DFT results

We ran r²SCAN on Al₂NiCo₂Ti (Amm2, #38) and found that its average DOS within approximately ±0.2 eV of the Fermi level is 0.668 states/eV per atom. We ran MS-PBEl on Fe2PtAlC (P4/mmm) (remark: doubtful: the cell isn't fully relaxed) and found that its average DOS within approximately ±0.2 eV of the Fermi level is 0.638 states/eV per atom, its spin polarization near the Fermi level is -23.99 % and its max. atomic spin moment m_s is 1.802 μB. We ran vdW-DF3-opt1 on Pd (Fm3̄m, #225) (ε_biax = +0.75% in the (111) plane) and found that its average DOS within approximately ±0.2 eV of the Fermi level is 2.299 states/eV per atom and its ⟨v_F⟩ is 2.840 10⁵ m/s. We ran r²SCAN on hcp Cd (at 4.5 GPa) and found that its average DOS within approximately ±0.2 eV of the Fermi level is 0.230 states/eV per atom. We ran WC on inverse Heusler CoFe₂Ge and found that its average DOS within approximately ±0.2 eV of the Fermi level is 0.453 states/eV per atom, its ⟨v_F⟩ is 3.926 10⁵ m/s, its spin polarization near the Fermi level is 35.58 % and its max. atomic spin moment m_s is 2.628 μB. When Ti (R3̄m, #166) is calculated with GGA-PBEsol, the average DOS within approximately ±0.2 eV of the Fermi level is 1.232 states/eV per atom and the ⟨v_F⟩ is 2.755 10⁵ m/s. When VCs₂Cl₅Br (I4mm, #107) is calculated with vdW-DF2 (remark: doubtful: the average over energy may be far from the value at the Fermi level itself, and can even change the other way), the average DOS within approximately ±0.2 eV of the Fermi level is 0.810 states/eV per atom. We ran r²SCAN on CeZnIn (P63/mmc) (+1.5% biaxial strain in the (11-20) plane) (remark: doubtful: it relaxed to a cell whose proportions differ from the given one's by over 8%) and found that its average DOS within approximately ±0.2 eV of the Fermi level is 2.519 states/eV per atom, its spin polarization near the Fermi level is 82.45 %, its max. atomic spin moment m_s is 0.830 μB, its ΔE vs. the undeformed cell is 3.495 meV per atom and its mean in-plane stress (negative in compression) is 1.758 GPa. We ran r²SCAN on Pb₂C (Fm3̄m, #225) and found that its average DOS within approximately ±0.2 eV of the Fermi level is 0.131 states/eV per atom. When AgPt₆Zr (P4/mmm, #123) is calculated with HSE, the average DOS within approximately ±0.2 eV of the Fermi level is 0.620 states/eV per atom. We ran SCAN+rVV10 on YNi2Ge (P63/mmc) and found that its average DOS within approximately ±0.2 eV of the Fermi level is 0.595 states/eV per atom. When Pd6Ag2B (Fm-3m) is calculated with mBEEF, the average DOS within approximately ±0.2 eV of the Fermi level is 0.383 states/eV per atom. We ran GGA-PBEsol on B₄NAsSb₂ (Amm2, #38) and found that its average DOS within approximately ±0.2 eV of the Fermi level is 0.118 states/eV per atom. When Nb₂ZrSiC₄ (P3m1, #156) is calculated with MS2, the average DOS within approximately ±0.2 eV of the Fermi level is 0.187 states/eV per atom. When TaHfS₂Se₂ (C2/m, #12) (ε_biax = -1.5% in the (100) plane) is calculated with OFR2, the average DOS within approximately ±0.2 eV of the Fermi level is 0.341 states/eV per atom. When NbO₂ (I4₁/amd, #141) (ε_biax = +1.5% in the (001) plane) is calculated with LAK, the average DOS within approximately ±0.2 eV of the Fermi level is 0.264 states/eV per atom.